According to r²SCAN, cubic LiPd$_4$In (space group #216) has a density of 8.948 g/cm³, a mean distance to the nearest neighbour of 2.768 Å, a lattice constant a of 7.407 Å and a mean distance from Pd to its 6 nearest neighbours of 2.619 Å.

According to PBEsol, trigonal Rb$_2$Zn$_2$AsP (space group #164) (2:2 superlattice) has a density of 4.232 g/cm³, a mean distance to the nearest neighbour of 2.790 Å, a lattice constant a of 4.143 Å, a lattice constant c of 21.52 Å, a mean distance from P to its 3 nearest neighbours of 2.392 Å and a mean distance from As to its 3 nearest neighbours of 2.392 Å.

At the r2SCAN+rVV10 level, MnNiSeS (space group Pmm2) (1 + 1 superlattice) shows a density of 5.444 g/cm³, a mean distance to the nearest neighbour of 2.206 Å, a lattice constant a of 3.595 Å, a lattice constant b of 3.623 Å, a lattice constant c of 5.261 Å and a mean distance from S to its 4 nearest neighbours of 2.171 Å.

According to PBEsol, CoNi3Se2S2 (space group Cmm2) (1 + 1 superlattice) has a density of 5.674 g/cm³, a mean distance to the nearest neighbour of 2.194 Å, a lattice constant a of 7.131 Å, a lattice constant b of 7.346 Å, a lattice constant c of 5.107 Å and a mean distance from Se to its 4 nearest neighbours of 2.312 Å.